Calculated properties

RbNaS [P4/nmm]
functional: PBEsol+D3(BJ)
calculated maximum bandgap in the neighbourhood of the Fermi energy: 2.284 eV
calculated ε(lowest unoccupied) − ε(highest occupied): 2.284 eV

ScIn₇N₈ [No. 12], neutral point defect Sc(In) (site 3 of 4), simulation box of 32 atoms
functional: r2SCAN
mean outward NN displacement Δr around the defect: -0.031 Å
displacement d_max of the most displaced host atom: 0.047 Å

chalcopyrite CuBSe₂, point defect Ru(Cu), 1 in every 8 substituted
functional: PBEsol
remark: doubtful
substitutional energy: 2.50 eV

ScZr2N3, (10-10) film, about 11 Å thick ({211} on the underlying cubic axes), with P for the outermost N
functional: HSE06
calculated VBM–CBM gap: 0.00 eV

In₄Ga₂Te₃Se₃ [No. 8], freestanding sheet, 2-layer-thick film
functional: HSE06+D3
remark: doubtful
CBM depth below vacuum: 3.94 eV

V2In [I4/mmm], (100) surface, 6.3 Å film
functional: PET-OMat-S (machine-learned potential)
specific surface energy: 1.97 J/m2

YTiNO2 [I212121], neutral O interstitial, 40-atom cell
functional: r2SCAN
displacement d_max of the most displaced host atom: 0.417 Å

Y₂LuAlO₆ [No. 148], neutral point defect Hᵢ, pure-element reservoirs, 30-atom supercell
functional: r2SCAN
E_f: 3.00 eV